When w-AlN:Sc with Sc at 50% of cation sites (Al24Sc24N48 SQS (one configuration), (0001) film strained biaxially by -2%, homogeneous +P to -P or reverse switching through the layered hexagonal structure) is calculated with r2SCAN meta-GGA, the switched charge density along c divided by two (P_s) is 105.4 μC cm⁻².

We ran r²SCAN+rVV10 on an O atom (in C2H5O3Zn; bonded to 2 O) of the adsorbed product of the step O-ZnEt* + O3 → O-Zn(CH2CH2-OOOH)* (earlier: ZnEt2 binds at O-H and loses Et as C2H6) on hydroxylated wurtzite ZnO(0001) with a bridging OH density of 5.6 × 10¹⁴ cm⁻² (adsorbed at a surface density of 0.92 × 10¹⁴ per cm²) (remark: the slab has an unscreened polarization field; the product may have lower forms) and found that its length of the shortest oxygen–oxygen bond is 1.42 Å, its max. O-O bond distance is 1.47 Å and its z − z(top heavy atom of the adsorbate-free surface) is 1.0 Å.

We ran ωB97M-V without VV10//ωB97X-D3(BJ) on gaseous ReOBr (name: bromooxorhenium) (remark: not checked against measurements) and found that its average static electronic dipole polarizability is 10.3 Å3.

We ran PBEsol (partly with r²SCAN force constants) + T-matrix and Boltzmann transport on P on N's site in wurtzite InN (space group P63mc) (neutral, 1e20 defects/cm³, averaged over directions) (remark: the same calculation in r2SCAN missed its lab check; the host's gap nearly or wholly closes in this functional) and found that its relative decrease in lattice thermal conductivity κ_L at 300 K is 42 % and its excess thermal resistivity at 300 K is 6.5 m K/kW.

We ran r²SCAN-D4//rev-vdW-DF2 on the sublimation Rh2(cod)2Cl2(s) → Rh2(cod)2Cl2(g) (molecular crystal, SG P21/c, 4 f.u./primitive cell) (remark: the same calculation in rev-vdW-DF2 missed its lab check on differences between like compounds) and found that its E_sub (no ZPE or thermal corrections) is 133.0 kJ/mol, its heat of sublimation at 298 K (approximated as static energy − 2RT) is 128.1 kJ/mol and its static sublimation energy (D4 dispersion term only) is 90.1 kJ/mol.

We ran r²SCAN ΔSCF on r²SCAN+rVV10 geometries on an O atom (bonded to C, and to Ta of the surface) of intact adsorbed acetic acid on structurally distorted (100)-oriented cubic TaN with a bare surface (adsorbed at a surface density of 0.65 × 10¹⁴ per cm²) (remark: its lab check passed, but had no case like this; the thin slab distorts; the surface is metastable, as it has a lower form; the slab is probably too thin, so it may be 0.4 eV off; at best metastable, as a reacted form is lower) and found that its O 1s core-level binding energy relative to E_F (calibrated against one experimental peak) is 531.81 eV.

We ran HSE06 on r²SCAN+rVV10 geometries on AlN in the sodium chloride structure with Ca occupying 8.33% of the cation positions and O occupying 8.33% of the anion positions (no applied stress, one SQS realization with cell contents Al44Ca4N44O4) (remark: this method missed its lab check) and found that its calculated band gap (counting any defect levels) is 5.24 eV.

When the gas-phase dissociative ionization e⁻ + SnCl2(NCMe) → SnCl(NCMe)⁺ + Cl + 2 e⁻ (NCMe: acetonitrile) is calculated with ωB97M-V//ωB97X-D3(BJ) (remark: not checked against measurements), the thermodynamic threshold (T = 0 K) is 9.98 eV.

We ran r2SCAN meta-GGA on an α-In2Se3-type Ga2S3 monolayer (ε_xx = ε_yy = +4%, uniform P → −P switching in a fixed cell) (remark: not checked against measurements) and found that its switching barrier is 14.71 meV per 5-atom cell.

We ran ωB97M-V//ωB97X-D3(BJ) on Ga(CH3)3 + SiH4 → Ga(SiH3)(CH3)2 + CH4 (silylation, gas phase) (remark: not checked against measurements) and found that its enthalpy of the singlet transition state relative to the separated reactants at 298 K is 149.9 kJ/mol.

We ran rev-vdW-DF2//r²SCAN+rVV10 on the reaction MoCl5 → MoCl4* + Cl* at a full inhibitor layer of trimethoxy(propyl)silane (bound by Si(nPr)(OMe)3 + H* → SiC5H13O2* + CH4O; 2.0 per nm²) on amorphous TiO2 surface bearing 4.1 OH groups per nm² (cell footprint 1.46 nm²) (remark: not checked against measurements; from a constrained structure, not a true saddle; one patch of a glass that a learned potential made; the true top may be higher) and found that its E_TS − E(separated reactants) is -0.66 eV and its change in transition-state energy on inhibition, inhibited minus uninhibited, most favourable site on each surface is 0.44 eV.

When the elementary step SiHBr* + * → SiBr* + H* on Mo3Si(110) with Si termination is calculated with RPBE//rev-vdW-DF2 (remark: the top lies below the separated reactants or products), the E_TS − E_IS, with the adsorbed reactant as initial state is 0.18 eV.

When a single gas-phase pair of neutral C and Cl atoms (ΔE = E_pair − ΣE_atom, lowest electronic state identified) is calculated with scalar-relativistic LDA (remark: not checked against measurements), the interatomic potential at 1.4 Å is -4.333 eV.

When a Ge vacancy defect in zinc-blende Si0.5Ge0.5 (an ordered alloy, charge -1, spin 1/2, about Cs symmetry, nucleus: Si with 3 Ge at 2.42 to 2.47 Å, 3.33 Å from the atom with the most spin) is calculated with r²SCAN on HSE06 geometries (remark: a lower, rearranged state exists; the state is in doubt; the ground state is unsure), the net spin within the atom's Voronoi cell is 0.198 electrons.

We ran optB88-vdW//rev-vdW-DF2 on cyclo[CCCHCHCH] adsorbed on Si-terminated ZrSi2(021) (axes c < a < b) (remark: the same calculation in rev-vdW-DF2 missed its lab check) and found that its formation energy ΔE_f with respect to gaseous CH4 and H2 is 5.27 eV.

We ran r²SCAN+rVV10 on copper cluster containing 4 atoms on alpha-cristobalite SiO2(101), single silanol density 4.9 per nm² (minimum-energy configuration found, non-reacted with the surface) (remark: this method missed its lab check; the flat form isn't level) and found that its E_b = [n E_adatom/slab − E_cluster/slab − (n − 1) E_slab]/n is 1.43 eV, its energy per atom relative to the bulk metal is 2.02 eV, its E_b = (E_slab + n E_atom − E_cluster/slab)/n is 2.11 eV and its fragmentation energy, N → 2 + 2 atoms, both fragments adsorbed is 1.15 eV.

We ran PBE0-D3(BJ) on the gas-phase reaction [Ti(NH2)4]2 → 2 Ti(NH2)4 (remark: not checked against measurements) and found that its dissociation enthalpy at 298 K is 98.4 kJ/mol and its molar reaction entropy Δ_rS_m at 298 K and 1 bar is 229 J/(mol K).

When interstitial oxygen in low-density amorphous InGaZnO4 (5.24 g/cm³) (at a site where it rests at charge 0 as a peroxide ion, with O bonded to Ga at 1.91 Å, Ga at 1.95 Å, and O bonded to In at 2.17 Å) is calculated with DD-PBE0 (remark: a learned potential made the glass; not checked against measurements, and a related check on crystals missed; a single hole may be bound too weakly; one site in one model; a lower form of another sort isn't counted), the effective correlation energy U_eff is -0.66 eV.

We ran ωB97M-V//ωB97X-D3(BJ) on gaseous Mo(NH3) (name: amminemolybdenum) (remark: a ground state's spin is unsure; the ion is at best metastable) and found that its energy of the optimised anion relative to the vertically formed anion is 0.00 eV.

We ran PBEsol on rescaled r²SCAN geometries on the H-O pair, with H interstitial and O substituting off-center for Ir, in Ir (space group Fm-3m) (supercell of 108 sites, d(H–O) = 2.06 Å, no host neighbors in common, CN(H–Ir) = 3, CN(O–Ir) = 3) (remark: not checked against measurements; may include binding to the vacancy beside O) and found that its E_b (positive if bound) is 0.880 eV.

We ran r²SCAN on r²SCAN+rVV10 geometries on the reaction Si-O + HF → Si-F + H-O of one molecule with one Si-O bond in BPSG with an atomic ratio B:P:Si = 3:2:14 (modeled as Si28B6P4O75) (single typical site: bond length 1.62 Å, Si under attack with 4 O neighbors, departing O with 2 Si neighbors and a bond angle of 143°) (remark: not checked against measurements; the glass is a bond-switching model) and found that its energy of the pre-reaction complex relative to the gas-phase molecule and the bare glass is -0.17 eV.

When an In atom (bonded to 5 O; 3.19 Å from the defect) at an O vacancy (charge +2; the missing O was bonded to 2 In and 1 Ga; nearest metals In at 2.1 Å, In at 2.2 Å, Ga at 2.2 Å, In at 3.2 Å and In at 3.9 Å) in amorphous In-Ga-Zn-O (In:Ga:Zn = 4:1:1) is calculated with LAK on r²SCAN geometries (remark: such values missed their lab check, which had only other elements; a learned potential made the glass), the ¹¹⁵In NMR quadrupolar coupling parameter C_Q is 183 MHz.

When gaseous ZrCl3(NCO)⁺ (doublet, cation of: trichloro(isocyanato)zirconium) is calculated with ωB97X-D3(BJ), the ZPE is 0.421 eV, the harmonic frequency of the softest vibrational mode is 22 cm^-1 and the highest harmonic vibrational frequency is 1974 cm^-1.

When AlI2 on Al/Sc-terminated Al3Sc(111) is calculated with r²SCAN+rVV10//rev-vdW-DF2 (remark: the same calculation in rev-vdW-DF2 missed its lab check), the formation energy relative to Al(s), HI(g) and H2(g) is -3.46 eV.